Within PBEsol, a neutral Yb-on-K antisite in CsK2YbP2O8 [P-3m1] (28-atom cell) is found to have a mean outward relaxation of the nearest neighbours around the defect of -0.066 Å and a maximum change in position of a host atom of 1.119 Å.
Within r²SCAN, a Cr atom occupying a Si lattice site (Cr_{Si}) in zinc orthosilicate phase II (1/4 substitution) is found to have a cell parameter a of 7.032 Å, a lattice parameter c of 6.517 Å, a mean dopant-site bond length (CN = 4) of 1.773 Å and a change in average atomic volume of 1.737 %.
A Pb atom occupying a Cr lattice site (Pb_{Cr}) in C15 NbCr2 [No. 227] (1/16 substitution) was studied in rVV10, where its density of states within about 0.4 eV of the Fermi energy equals 1.029 states/eV per atom.
NaBa3P [No. 194] was studied in WC, where its density of states within about 0.4 eV of the Fermi energy equals 1.105 states/eV per atom.
Sc2TaV5Ru8 [No. 139] was studied in HSE06, where its theoretical energy band gap equals 0.00 eV.
Rh2Pd [No. 164] was studied in HSE06, where its density of states within about 0.2 eV of the Fermi energy equals 1.077 states/eV per atom and its average band velocity magnitude at EF equals 4.746 10⁵ m/s.
Within r2SCAN-L, a Ga atom occupying an Al lattice site (Ga_{Al}) (next to 6 Al and 8 Ru) in Ru3AuAl4 [No. 47] (1/16 substitution) (remark: doubtful: it includes the strain energy of another functional's geometry) is found to have a substitutional energy of 0.85 eV.
A neutral Mg-on-Y antisite in MgY2SiO6 [R-3] (40-atom cell, from the pure elements) was studied in MACE-MPA-0 (machine-learned potential), where its ΔEf equals 2.79 eV.